DFT results

With r2SCAN+rVV10, we obtain for the ligand transfer O* + NbCl5 → O-NbCl4* + Cl*, which hands Cl to a top Y atom (originally bonded to 5 O) on clean Y₂O₃(111) slab with the bixbyite structure (periodic surface cell, 1.94 nm² in area) a TS Bader partial charge on the reacting Y atom of 2.22 e, a TS Bader partial charge on the reacting O atom of -1.13 e, a TS Bader partial charge on the reacting Nb atom of 2.48 e and a TS Bader partial charge on the reacting Cl atom of -0.77 e.